Simulation summary

| compound | symmetry | case | functional | remark | result |
|---|---|---|---|---|---|
| ZB Zn₀.₆₇Mg₀.₃₃O containing tin dopants on 4.17% of cation sites and compensating cation vacancies at a site fraction of 4.17% | - | zero stress, one Zn₂₈Mg₁₆Sn₂O₄₈ special quasirandom structure (SQS) | r²SCAN | not checked against measurements | unit-cell parameter a 4.581 Å |
| bilayer of MoSiGeN4 (N-Si-N-Mo-N-Ge-N from the bottom) with its upper layer shifted 7/12 of the cell's long diagonal from AbBcBbA AcCbCcA stacking | - | sites lettered from the bottom, anions in capitals, AbBcBbA BaAcAaB is at 1/3 | r2SCAN+rVV10 | not checked against measurements | ΔE relative to AbBcBbA BaAcAaB stacking 44.68 meV per unit cell; interlayer spacing d (between the facing atomic planes) 3.042 Å; electrostatic potential step Δφ across the slab (vacuum above minus below) -1041.8 mV |
| stepped Ir(211) with one Ir atom at a depth of 2.2 Å replaced by H | - | side-of-vacancy site for H, vacancy formation energy included | BEEF-vdW on rescaled rev-vdW-DF2 geometries | the same calculation in rev-vdW-DF2 missed its lab check on pure metals; metastable, as the impurity lies lower away from the site | E_sub(H_Ir), references ½ H₂ gas and solid Ir 1.38 eV; energy of the impurity at this site relative to the same kind of site 4.6 Å deep (negative means more stable here) -0.74 eV |
| bilayer of H-MoSeTe (Te-Mo-Se from the bottom) on H-MoSeTe (Se-Mo-Te from the bottom) in AbA CbC stacking | - | atomic planes listed from the bottom, A/B/C for anions and a/b/c for cations | optB86b-vdW | not checked against measurements; sensitive to the choice of valence shells | relative energy with respect to AbA BaB stacking 48.89 meV per unit cell; interlayer spacing d (between the facing atomic planes) 3.745 Å |
| hexagonal niobium diboride (NbB₂) | P6/mmm | fluorine trapped by the boron vacancy, fluorine with 1 B in its first coordination shell | r²SCAN | the real crystal is probably full of vacancies, unlike this ideal one; rough, from a coarse k-mesh | trace of the relaxation volume tensor 7.6 Å^3 |
| wurtzite AlN | P63mc | Si on Al's site next to Y on Al's site, charge 0, spin 1/2, about C1 symmetry, nucleus: N with 1 Si at 1.81 Å and 3 Al at 1.90 to 1.96 Å, 1.81 Å from the atom with the most spin | DD-PBE0 on HSE06 geometries | - | isotropic part of the nitrogen-14 hyperfine tensor 46.7 MHz; dipolar hyperfine coupling T of ¹⁴N (A∥ = A_iso + 2T) 2.74 MHz; ¹⁴N quadrupole coupling constant e²qQ/h 0.96 MHz; ∫(ρ↑ − ρ↓) dV over the atom's Voronoi cell 0.080 electrons |
| a free-standing (100) film of 8 cation layers cut from tetragonal (P42/nmc) Hf0.5Zr0.5O2 | - | indexed on a 3.6 × 3.6 × 5.2 Å cell, Hf and Zr in alternate planes, with 1 × (3 O replaced by 2 N) on each face per 37 Å² cell | HSE06 on r2SCAN+rVV10 geometries | not checked against measurements; the bare film is only metastable; it may have no barrier to the lower form; only metastable | reaction energy per 3 O replaced by 2 N in the bare film, consuming NH₃ and releasing H₂O (negative if favorable) 3.909 eV; Δ(E_vac − E_VBM) relative to the bare film (bulk VBM, mean of the two faces) -0.96 eV |
| gaseous GaH(AsH3) | - | name: (arsine)hydridogallium | binary-encounter-Bethe (BEB) theory on G0W0 levels//ωB97X-D3(BJ) | not checked against measurements | total ionization cross section at an incident electron energy of 50 eV 10.0 Å²; total ionization cross section at an incident electron energy of 70 eV 9.96 Å²; total ionization cross section at an incident electron energy of 100 eV 9.22 Å²; total ionization cross section at an incident electron energy of 200 eV 6.98 Å²; total ionization cross section at an incident electron energy of 500 eV 4.11 Å²; total ionization cross section at an incident electron energy of 1000 eV 2.55 Å² |